Calculated properties

Al<sub>4</sub>GaAgS<sub>8</sub> [No. 111] was studied in DFT-r2SCAN (remark: signs depend on the cell's orientation), where its piezoelectric matrix element e<sub>14</sub> (stress-charge form) equals -0.12 C/m2 and its piezoelectric matrix element e<sub>36</sub> (stress-charge form) equals -0.17 C/m2.

Within DFT-r2SCAN, Ca4Mg3H14 [P-62m] (remark: signs depend on the cell's orientation) is found to have a piezoelectric matrix element e<sub>11</sub> (stress-charge form) of -0.58 C/m2.

C<sub>8</sub>H<sub>4</sub>O<sub>4</sub>Sn [No. 5] was studied in r2SCAN+rVV10 and r2SCAN (remark: signs depend on the cell's orientation), where its piezoelectric matrix element e<sub>34</sub> (stress-charge form) equals -0.07 C/m2 and its piezoelectric matrix element e<sub>36</sub> (stress-charge form) equals -0.06 C/m2.

VSc<sub>2</sub>MgO<sub>6</sub> [No. 1] was studied in r2SCAN+U and HSE06 (remark: signs depend on the cell's orientation), where its piezoelectric matrix element e<sub>11</sub> (stress-charge form) equals -0.28 C/m2, its piezoelectric matrix element e<sub>12</sub> (stress-charge form) equals -0.72 C/m2, its piezoelectric matrix element e<sub>13</sub> (stress-charge form) equals -0.36 C/m2, its piezoelectric matrix element e<sub>14</sub> (stress-charge form) equals 0.10 C/m2, its piezoelectric matrix element e<sub>15</sub> (stress-charge form) equals 0.60 C/m2 and its piezoelectric matrix element e<sub>16</sub> (stress-charge form) equals 0.23 C/m2.

Within r2SCAN+rVV10 and r2SCAN, Ag<sub>2</sub>SiTe<sub>3</sub> [No. 36] (remark: signs depend on the cell's orientation) is found to have a piezoelectric matrix element e<sub>15</sub> (stress-charge form) of -0.06 C/m2, a piezoelectric matrix element e<sub>24</sub> (stress-charge form) of -0.05 C/m2, a piezoelectric matrix element e<sub>31</sub> (stress-charge form) of 0.00 C/m2, a piezoelectric matrix element e<sub>32</sub> (stress-charge form) of -0.14 C/m2 and a piezoelectric matrix element e<sub>33</sub> (stress-charge form) of -0.12 C/m2.

TaCu<sub>2</sub>KSe<sub>4</sub> [No. 40] was studied in r2SCAN+rVV10 and r2SCAN (remark: signs depend on the cell's orientation), where its piezoelectric matrix element e<sub>15</sub> (stress-charge form) equals 0.34 C/m2, its piezoelectric matrix element e<sub>24</sub> (stress-charge form) equals 0.06 C/m2, its piezoelectric matrix element e<sub>31</sub> (stress-charge form) equals 0.05 C/m2, its piezoelectric matrix element e<sub>32</sub> (stress-charge form) equals 0.01 C/m2 and its piezoelectric matrix element e<sub>33</sub> (stress-charge form) equals 0.12 C/m2.

Within r2SCAN+rVV10 and r2SCAN, niobium oxide dibromide [No. 5] (remark: signs depend on the cell's orientation) is found to have a piezoelectric matrix element e<sub>14</sub> (stress-charge form) of 0.03 C/m2, a piezoelectric matrix element e<sub>16</sub> (stress-charge form) of -0.02 C/m2, a piezoelectric matrix element e<sub>21</sub> (stress-charge form) of 0.03 C/m2, a piezoelectric matrix element e<sub>22</sub> (stress-charge form) of -5.36 C/m2, a piezoelectric matrix element e<sub>23</sub> (stress-charge form) of 0.12 C/m2 and a piezoelectric matrix element e<sub>25</sub> (stress-charge form) of -0.02 C/m2.

Within DFT-r2SCAN, SnCaTeO<sub>6</sub> [No. 149] (remark: signs depend on the cell's orientation) is found to have a piezoelectric matrix element e<sub>14</sub> (stress-charge form) of -0.08 C/m2 and a piezoelectric matrix element e<sub>22</sub> (stress-charge form) of 0.17 C/m2.

Sn<sub>4</sub>Sr<sub>4</sub>O<sub>11</sub> [No. 1] was studied in DFT-r2SCAN (remark: signs depend on the cell's orientation), where its piezoelectric matrix element e<sub>11</sub> (stress-charge form) equals -1.20 C/m2, its piezoelectric matrix element e<sub>12</sub> (stress-charge form) equals -0.43 C/m2, its piezoelectric matrix element e<sub>13</sub> (stress-charge form) equals -0.91 C/m2, its piezoelectric matrix element e<sub>14</sub> (stress-charge form) equals -0.31 C/m2, its piezoelectric matrix element e<sub>15</sub> (stress-charge form) equals 0.25 C/m2 and its piezoelectric matrix element e<sub>16</sub> (stress-charge form) equals 0.70 C/m2.

nitrous anhydride [No. 19] was studied in r2SCAN+rVV10 and r2SCAN (remark: signs depend on the cell's orientation), where its piezoelectric matrix element e<sub>14</sub> (stress-charge form) equals 0.13 C/m2, its piezoelectric matrix element e<sub>25</sub> (stress-charge form) equals -0.19 C/m2 and its piezoelectric matrix element e<sub>36</sub> (stress-charge form) equals -0.08 C/m2.

Within r2SCAN+rVV10 and r2SCAN, SbPS [No. 1] (remark: signs depend on the cell's orientation) is found to have a piezoelectric matrix element e<sub>21</sub> (stress-charge form) of -0.01 C/m2, a piezoelectric matrix element e<sub>22</sub> (stress-charge form) of -0.20 C/m2, a piezoelectric matrix element e<sub>23</sub> (stress-charge form) of 0.00 C/m2, a piezoelectric matrix element e<sub>24</sub> (stress-charge form) of 0.07 C/m2, a piezoelectric matrix element e<sub>25</sub> (stress-charge form) of 0.17 C/m2 and a piezoelectric matrix element e<sub>26</sub> (stress-charge form) of 0.09 C/m2.

AlPd<sub>2</sub>Zr<sub>2</sub>Sb [No. 122] was studied in DFT-r2SCAN (remark: signs depend on the cell's orientation), where its piezoelectric matrix element e<sub>14</sub> (stress-charge form) equals -0.30 C/m2 and its piezoelectric matrix element e<sub>36</sub> (stress-charge form) equals -0.26 C/m2.

SnCuTb<sub>3</sub>S<sub>7</sub> [No. 173] was studied in DFT-r2SCAN (remark: signs depend on the cell's orientation), where its piezoelectric matrix element e<sub>14</sub> (stress-charge form) equals 0.07 C/m2, its piezoelectric matrix element e<sub>15</sub> (stress-charge form) equals 0.17 C/m2, its piezoelectric matrix element e<sub>31</sub> (stress-charge form) equals 0.10 C/m2 and its piezoelectric matrix element e<sub>33</sub> (stress-charge form) equals -0.90 C/m2.

TiFe<sub>2</sub>Ca<sub>3</sub>O<sub>8</sub> [No. 4] was studied in r2SCAN+U and HSE06 (remark: signs depend on the cell's orientation), where its piezoelectric matrix element e<sub>34</sub> (stress-charge form) equals 0.16 C/m2 and its piezoelectric matrix element e<sub>36</sub> (stress-charge form) equals 0.01 C/m2.

CuNiSbS3 [P212121] was studied in DFT-r2SCAN (remark: signs depend on the cell's orientation), where its piezoelectric matrix element e<sub>14</sub> (stress-charge form) equals -0.17 C/m2, its piezoelectric matrix element e<sub>25</sub> (stress-charge form) equals 0.12 C/m2 and its piezoelectric matrix element e<sub>36</sub> (stress-charge form) equals -0.07 C/m2.

Within r2SCAN+rVV10 and PBEsol+U, Fe<sub>2</sub>BaSe<sub>3</sub> [No. 6] (remark: signs depend on the cell's orientation) is found to have a piezoelectric matrix element e<sub>31</sub> (stress-charge form) of -0.05 C/m2, a piezoelectric matrix element e<sub>32</sub> (stress-charge form) of 0.00 C/m2, a piezoelectric matrix element e<sub>33</sub> (stress-charge form) of 0.10 C/m2 and a piezoelectric matrix element e<sub>35</sub> (stress-charge form) of 0.11 C/m2.

Within DFT-r2SCAN, CsGeB<sub>3</sub>O<sub>7</sub> [No. 33] (remark: signs depend on the cell's orientation) is found to have a piezoelectric matrix element e<sub>15</sub> (stress-charge form) of -0.04 C/m2, a piezoelectric matrix element e<sub>24</sub> (stress-charge form) of -0.07 C/m2, a piezoelectric matrix element e<sub>31</sub> (stress-charge form) of -0.03 C/m2, a piezoelectric matrix element e<sub>32</sub> (stress-charge form) of -0.05 C/m2 and a piezoelectric matrix element e<sub>33</sub> (stress-charge form) of 0.16 C/m2.

Within r2SCAN+U and HSE06, Cr<sub>2</sub>ScYO<sub>6</sub> [No. 146] (remark: signs depend on the cell's orientation) is found to have a piezoelectric matrix element e<sub>11</sub> (stress-charge form) of -0.34 C/m2, a piezoelectric matrix element e<sub>14</sub> (stress-charge form) of 0.06 C/m2, a piezoelectric matrix element e<sub>15</sub> (stress-charge form) of -0.10 C/m2, a piezoelectric matrix element e<sub>22</sub> (stress-charge form) of 0.31 C/m2, a piezoelectric matrix element e<sub>31</sub> (stress-charge form) of -0.28 C/m2 and a piezoelectric matrix element e<sub>33</sub> (stress-charge form) of -2.11 C/m2.

BeCdS<sub>2</sub> [No. 26] was studied in DFT-r2SCAN (remark: signs depend on the cell's orientation), where its piezoelectric matrix element e<sub>15</sub> (stress-charge form) equals -0.15 C/m2, its piezoelectric matrix element e<sub>24</sub> (stress-charge form) equals -0.14 C/m2, its piezoelectric matrix element e<sub>31</sub> (stress-charge form) equals -0.12 C/m2, its piezoelectric matrix element e<sub>32</sub> (stress-charge form) equals -0.21 C/m2 and its piezoelectric matrix element e<sub>33</sub> (stress-charge form) equals 0.23 C/m2.

Within DFT-r2SCAN, lanthanum yttrium oxide [No. 5] (remark: signs depend on the cell's orientation) is found to have a piezoelectric matrix element e<sub>14</sub> (stress-charge form) of 0.03 C/m2, a piezoelectric matrix element e<sub>16</sub> (stress-charge form) of -0.12 C/m2, a piezoelectric matrix element e<sub>21</sub> (stress-charge form) of -0.15 C/m2, a piezoelectric matrix element e<sub>22</sub> (stress-charge form) of -0.15 C/m2, a piezoelectric matrix element e<sub>23</sub> (stress-charge form) of -0.09 C/m2 and a piezoelectric matrix element e<sub>25</sub> (stress-charge form) of 0.02 C/m2.

Within r2SCAN+rVV10 and r2SCAN, Sr$_{2}$ZnBiSb [Cmc2$_{1}$, orthorhombic] (remark: signs depend on the cell's orientation) is found to have a piezoelectric matrix element e<sub>15</sub> (stress-charge form) of -0.07 C/m2, a piezoelectric matrix element e<sub>24</sub> (stress-charge form) of -0.22 C/m2, a piezoelectric matrix element e<sub>31</sub> (stress-charge form) of -0.22 C/m2, a piezoelectric matrix element e<sub>32</sub> (stress-charge form) of -0.59 C/m2 and a piezoelectric matrix element e<sub>33</sub> (stress-charge form) of 1.08 C/m2.

SnSbF<sub>5</sub> [No. 9] was studied in DFT-r2SCAN (remark: signs depend on the cell's orientation), where its piezoelectric matrix element e<sub>11</sub> (stress-charge form) equals 2.02 C/m2, its piezoelectric matrix element e<sub>12</sub> (stress-charge form) equals -0.22 C/m2, its piezoelectric matrix element e<sub>13</sub> (stress-charge form) equals 0.80 C/m2, its piezoelectric matrix element e<sub>15</sub> (stress-charge form) equals 1.12 C/m2, its piezoelectric matrix element e<sub>24</sub> (stress-charge form) equals -0.37 C/m2 and its piezoelectric matrix element e<sub>26</sub> (stress-charge form) equals 0.12 C/m2.

Within DFT-r2SCAN, BeCdGe2P4 [I-4] (remark: signs depend on the cell's orientation) is found to have a piezoelectric matrix element e<sub>14</sub> (stress-charge form) of 0.06 C/m2, a piezoelectric matrix element e<sub>15</sub> (stress-charge form) of 0.00 C/m2, a piezoelectric matrix element e<sub>31</sub> (stress-charge form) of 0.05 C/m2 and a piezoelectric matrix element e<sub>36</sub> (stress-charge form) of 0.10 C/m2.

Sn<sub>3</sub>BaS<sub>4</sub> [No. 6] was studied in r2SCAN+rVV10 and r2SCAN (remark: signs depend on the cell's orientation), where its piezoelectric matrix element e<sub>11</sub> (stress-charge form) equals -0.33 C/m2, its piezoelectric matrix element e<sub>12</sub> (stress-charge form) equals -0.24 C/m2, its piezoelectric matrix element e<sub>13</sub> (stress-charge form) equals -0.20 C/m2, its piezoelectric matrix element e<sub>15</sub> (stress-charge form) equals -0.18 C/m2, its piezoelectric matrix element e<sub>24</sub> (stress-charge form) equals -0.16 C/m2 and its piezoelectric matrix element e<sub>26</sub> (stress-charge form) equals -0.16 C/m2.